According to r2SCAN+D4, Ga4Se3S (Pmc21) has a formation energy per atom of -0.71 eV per atom.
According to PET-OMAD-S (machine-learned potential), tetragonal Sn4CdTe5 (I4, tetragonal) has a formation energy per atom of -0.29 eV per atom.
According to PET-MAD-S 1.6 (machine-learned potential), orthorhombic ZnBeTe2 (Pmn21, orthorhombic) has a formation energy per atom of -0.53 eV per atom.
According to HSE06, monoclinic Ca5SrSeTe5 (Cm, monoclinic) has a formation energy per atom of -1.90 eV per atom.
According to LDA, monoclinic GaSrF5 (C2/c, monoclinic) (remark: doubtful: it includes the strain energy of another functional's geometry) has a formation energy per atom of -3.49 eV per atom.
At the BEEF-vdW level, triclinic V9Te8 (P1, triclinic) (remark: doubtful: it includes the strain energy of another functional's geometry) shows a formation energy per atom of -0.26 eV per atom.
According to HSE06, monoclinic Cr2CoTe4 (C2/m, monoclinic) (remark: doubtful: it includes the strain energy of another functional's geometry) has a formation energy per atom of -0.47 eV per atom.
At the rev-vdW-DF2 level, tetragonal Ir2LaB2C (I4/mmm, tetragonal) (remark: doubtful: it includes the strain energy of another functional's geometry) shows a formation energy per atom of -0.60 eV per atom.
According to PET-MAD-S 1.6 (machine-learned potential), hexagonal BiPd2 (P-62m, hexagonal) has a formation energy per atom of -0.18 eV per atom.
At the HSE06 level, monoclinic Sr2GeO4 (P21/c, monoclinic) shows a formation energy per atom of -2.58 eV per atom.
According to LDA, tetragonal AuAgIr2Ti8 (I4/mmm, tetragonal) (remark: doubtful: it includes the strain energy of another functional's geometry) has a formation energy per atom of -0.46 eV per atom.
According to HSE06, orthorhombic Sn6Al2Zn8Sr3Ba (Fmm2, orthorhombic) has a formation energy per atom of -0.38 eV per atom.
According to HSE06, tetragonal Ag4Au4Pd (I4/mmm, tetragonal) (remark: doubtful: it includes the strain energy of another functional's geometry) has a formation energy per atom of -0.10 eV per atom.
At the PBEsol level, tetragonal Au2Sr2Sb (P4/mbm, tetragonal) shows a formation energy per atom of -0.75 eV per atom.
At the r²SCAN level, orthorhombic Mg3S2Se (Immm, orthorhombic) shows a formation energy per atom of -1.61 eV per atom.
At the PBEsol level, orthorhombic Ba4AsBr5 (Immm, orthorhombic) shows a formation energy per atom of -2.08 eV per atom.
According to HSE06, triclinic ZrHf5C3O2 (P1, triclinic) has a formation energy per atom of -1.59 eV per atom.
At the SevenNet-0+D3(BJ) (machine-learned potential) level, monoclinic PtSnS3Se (Cm, monoclinic) shows a formation energy per atom of -0.45 eV per atom.
At the r²SCAN level, triclinic In2Ba4TeSe7 (P1, triclinic) shows a formation energy per atom of -1.58 eV per atom.
According to r²SCAN, MgScGa (Pnma) has a formation energy per atom of -0.47 eV per atom.
At the r²SCAN level, trigonal AlNiPdHf (P-3m1, trigonal) shows a formation energy per atom of -0.74 eV per atom.
At the MACE-MPA-0 (machine-learned potential) level, monoclinic TiHfSiGe (P21/m, monoclinic) shows a formation energy per atom of -0.71 eV per atom.
At the PET-OMAD-S (machine-learned potential) level, monoclinic TiZr2N2 (C2/m, monoclinic) shows a formation energy per atom of -1.68 eV per atom.
According to r²SCAN, PdNiSn (P21/m) has a formation energy per atom of -0.31 eV per atom.
According to MACE-MPA-0 (machine-learned potential), WN2 (P6422) has a formation energy per atom of -0.25 eV per atom.
According to MS0, Al4Se3S2 (C2/m) (remark: doubtful: it includes the strain energy of another functional's geometry) has a formation energy per atom of -0.76 eV per atom.
At the PBEsol level, tetragonal Au2MgCa (P4/mmm, tetragonal) shows a formation energy per atom of -0.67 eV per atom.
At the HSE06 level, orthorhombic NiO2F (C2221, orthorhombic) (remark: doubtful: it includes the strain energy of another functional's geometry) shows a formation energy per atom of -0.63 eV per atom.
At the r²SCAN level, orthorhombic PtMoHf2Si2 (Pmc21, orthorhombic) shows a formation energy per atom of -0.85 eV per atom.
At the HSE06 level, orthorhombic Al2AgPd6 (Fmmm, orthorhombic) shows a formation energy per atom of -0.68 eV per atom.
According to r²SCAN, monoclinic MnTe2S6 (C2/m, monoclinic) (remark: doubtful: it includes the strain energy of another functional's geometry) has a formation energy per atom of -0.19 eV per atom.
According to AM05, hexagonal WTaSi (P-62m, hexagonal) (remark: doubtful: it includes the strain energy of another functional's geometry) has a formation energy per atom of -0.49 eV per atom.